Calculated properties

r²SCAN+rVV10 gives hafnium silicate (100) (I4_1/amd) with a titanium aluminide (001) (P4/mmm) overlayer a shortest distance across of 1.93 Å and an interface dipole of 0.506 eV. r²SCAN+rVV10 predicts that Fm-3m Al(100) on P63/mmc CaIn2P2(0001), fit 3 has a shortest distance across of 2.77 Å and an interface dipole of -0.0196 eV. r²SCAN+rVV10 predicts that potassium lutetium sulfide (0001) (R-3m) with a gold (111) (Fm-3m) overlayer has a shortest distance across of 3.31 Å and an interface dipole of 3.33 eV. r²SCAN+rVV10 gives P-3m1 Ta2C(01-11) on F-43m BeTe(110) a shortest distance across of 1.74 Å and an interface dipole of 0.380 eV. r²SCAN+rVV10 predicts that InGaP2 (112) (P-4m2) [zincblende (110)] with an iron platinum (001) (P4/mmm) overlayer has a shortest distance across of 2.28 Å and an interface dipole of -0.0903 eV. r²SCAN+rVV10 gives P63/mmc Ru(0001) on Fm-3m KBr(100) a shortest distance across of 2.84 Å and an interface dipole of 2.33 eV. r²SCAN+rVV10 predicts that AuSn (0001) (P6_3/mmc) with a gold (111) (Fm-3m) overlayer has a shortest distance across of 2.66 Å. r²SCAN+rVV10 predicts that cesium fluoride (110) (Fm-3m) with a Sr3SnO (110) (Pm-3m) overlayer has a shortest distance across of 2.36 Å and an interface dipole of 1.71 eV.